Simulation summary

| Compound | Case | Theory | Remark | Result |
|---|---|---|---|---|
| zinc selenide (110) (F-43m) covered by Hf5Si3 (10-10) (P6_3/mcm) | - | r²SCAN+rVV10 | this method failed a lab check: work of separation | ideal work of separation (W_sep) 2.14 J/m2 |
| crystalline TaZrN2/a-ZrO2 stack, with 7 O/nm² at the interface | - | r²SCAN with HSE06 band edges | a learned potential made the glass; doubtful | p-SBH 3.496 eV |
| niobium monoboride/boron arsenide (001) stack | - | r²SCAN with HSE06 band edges | this method failed its lab check | n-SBH 1.55 eV; p-SBH 0.21 eV |
| C49-TiSi2 on Si(001), with segregated S | - | r²SCAN with HSE06 band edges | this method failed its lab check | n-SBH 0.45 eV; p-SBH 0.67 eV |
| In0.5Al0.1875Ga0.3125As0.5P0.5/In0.0625Al0.125Ga0.8125P heterojunction, coherently strained to (001)-oriented GaAs | - | HSE06+SOC | - | conduction band step from In0.5Al0.1875Ga0.3125As0.5P0.5 to In0.0625Al0.125Ga0.8125P 0.006 eV; valence band step from In0.0625Al0.125Ga0.8125P to In0.5Al0.1875Ga0.3125As0.5P0.5 0.133 eV; theoretical band gap Eg of In0.5Al0.1875Ga0.3125As0.5P0.5 1.579 eV; theoretical band gap Eg of In0.0625Al0.125Ga0.8125P 1.718 eV |
| niobium/β-Ga2O3 (-201) stack | - | DFT-r2SCAN | - | interface energy -0.56 J/m2 |
| Cd3Ta/a-ZrO2 stack | - | DFT-r2SCAN | a learned potential made the glass | electrode work function (WF) after interface cleavage 3.869 eV; unrelaxed interfacial separation energy per unit area 0.728 J/m2 |
| In_Ge or In_Si at the SiO2/Si0.75Ge0.25(001) interface | 0.83×10¹⁴ per cm² | DFT-r2SCAN | includes band bending; an idealized interface; this method failed its lab check | upward shift of the SiO2 band edges relative to those of Si0.75Ge0.25 caused by the dopant 0.23 eV |
| beryllium/a-SiO2 stack | - | r²SCAN with HSE06 band edges | a learned potential made the glass; doubtful | p-SBH 5.457 eV |
| platinum (111) (Fm-3m) covered by hafnium dodecaboride (110) (Fm-3m) | - | r²SCAN+rVV10 | - | ideal work of separation (W_sep) 4.71 J/m2; minimum distance across the interface d_min 2.00 Å; work function of HfB12 minus that of Pt -1.20 eV |
| tantalum(V) nitride (001) (Cmcm) covered by indium monosulfide (100) (Pnnm) | - | r²SCAN+rVV10 | - | ideal work of separation (W_sep) 0.40 J/m2; minimum distance across the interface d_min 2.61 Å; interface dipole barrier 0.38 eV |
| CuSr on amorphous SiO2 | - | r²SCAN with HSE06 band edges | a learned potential made the glass; doubtful | p-SBH 6.426 eV |
| copper zinc germanium selenide (101) (I-42m) covered by phosphorus (010) (Cmce) | - | r²SCAN+rVV10 | - | ideal work of separation (W_sep) 0.34 J/m2; minimum distance across the interface d_min 2.24 Å; interface dipole barrier -0.44 eV |
| gadolinium niobate (010) (C2/c) covered by YZn (110) (Pm-3m) | - | r²SCAN+rVV10 | - | minimum distance across the interface d_min 2.17 Å; interface dipole barrier 0.11 eV |
| SrGe0.5Zr0.5O3/AgNb0.75Ta0.25O3 heterojunction, coherently strained to (001)-oriented AgNb0.75Ta0.25O3 | - | a dielectric-dependent hybrid+SOC | - | valence band step from AgNb0.75Ta0.25O3 to SrGe0.5Zr0.5O3 -1.051 eV; theoretical band gap Eg of SrGe0.5Zr0.5O3 6.718 eV; theoretical band gap Eg of AgNb0.75Ta0.25O3 2.465 eV |
| tantalum (110)/tantalum nitride (10−10) (tungsten carbide structure) | - | r²SCAN+rVV10 | - | interfacial distance 1.73 Å |
| In0.25Al0.75Sb/Al0.9375Ga0.0625Sb on GaSb(001) | - | HSE06+SOC | - | conduction band step from In0.25Al0.75Sb to Al0.9375Ga0.0625Sb 0.000 eV; valence band step from Al0.9375Ga0.0625Sb to In0.25Al0.75Sb 0.161 eV; theoretical band gap Eg of In0.25Al0.75Sb 1.262 eV; theoretical band gap Eg of Al0.9375Ga0.0625Sb 1.423 eV |
| tantalum dioxide (100) (P4_2/mnm) covered by titanium (0001) (P6_3/mmc) | - | r²SCAN+rVV10 | - | ideal work of separation (W_sep) 4.18 J/m2; minimum distance across the interface d_min 2.03 Å; work function of Ti minus that of TaO2 0.47 eV |
| hafnium disulfide (0001) (P-3m1) on Ga4GeO8 (001) (C2/m) | - | r²SCAN+rVV10 with HSE06 band edges | - | valence band step from Ga4GeO8 to HfS2 2.51 eV; conduction band step from Ga4GeO8 to HfS2 0.11 eV |
| TaVO5 (100) (Pnma) covered by LaZn (100) (Pm-3m) | - | r²SCAN+rVV10 | - | minimum distance across the interface d_min 2.05 Å; interface dipole barrier -3.12 eV |
| barium titanate (100) (P4mm) covered by thorium monotelluride (110) (Pm-3m) | - | r²SCAN+rVV10 | - | minimum distance across the interface d_min 2.26 Å; interface dipole barrier -1.47 eV |
| SrTiO3/Ba0.5Sr0.5GeO3 on SrTiO3(001) | - | a dielectric-dependent hybrid+SOC | - | valence band step from Ba0.5Sr0.5GeO3 to SrTiO3 0.038 eV; theoretical band gap Eg of SrTiO3 3.447 eV; theoretical band gap Eg of Ba0.5Sr0.5GeO3 1.416 eV |
| Cr(110) on AlF3(11−20) (rhombohedral trifluoride structure) | - | r²SCAN+rVV10 | this method failed a lab check: a work of adhesion's change between two substrates | separation work 0.83 J/m2; adhesion work (no more than twice the surface energy of the metal) 0.83 J/m2; wetting angle θ 137 degrees |
| Hg0.5Zn0.5S/Hg0.125Mg0.875S on ZnSe(001) | - | HSE06+SOC | - | conduction band step from Hg0.5Zn0.5S to Hg0.125Mg0.875S 0.997 eV; valence band step from Hg0.125Mg0.875S to Hg0.5Zn0.5S 0.838 eV; theoretical band gap Eg of Hg0.5Zn0.5S 1.580 eV; theoretical band gap Eg of Hg0.125Mg0.875S 3.415 eV |